First-principles data

| formula | theory | remark | result |
|---|---|---|---|
| NbSe2(0001)/Mo(110) interface, lattice match 3 | r2SCAN+rVV10 | - | work of separation 2.27 J/m²; shortest distance across 2.50 Å; contact potential 1.18 eV |
| Ni3Se2(10-11)/P(010) interface | r2SCAN+rVV10 | this method failed a lab check: work of separation | work of separation 0.622 J/m² |
| Ba2ZnBi2(110)/rhombohedral InSe(0001) interface | r2SCAN+rVV10 | - | work of separation 0.365 J/m²; shortest distance across 3.29 Å; interface dipole -1.58 eV |
| Fd-3m ScNi2(100) on P42/nmc HfO2(001) | r2SCAN+rVV10 | this method failed a lab check: work of separation | work of separation 2.32 J/m² |
| Cu2CdGeTe4(110)/SiC(110) (F-43m) interface, lattice match 2 | r2SCAN+rVV10 | - | work of separation 0.867 J/m²; shortest distance across 1.94 Å; interface dipole -0.395 eV |
| Al2TiO5(010)/InSe(0001) (P-6m2) interface | r2SCAN+rVV10 | - | work of separation 0.284 J/m²; shortest distance across 3.09 Å; interface dipole -0.0291 eV |
| P42/mnm Ti2N(110) on Fm-3m TiN(100) | r2SCAN+rVV10 | - | work of separation 3.42 J/m²; shortest distance across 1.95 Å; contact potential 0.585 eV |
| cubic C(100)/KCl(100) interface, lattice match 3 | r2SCAN+rVV10 | - | work of separation 0.330 J/m²; shortest distance across 3.09 Å |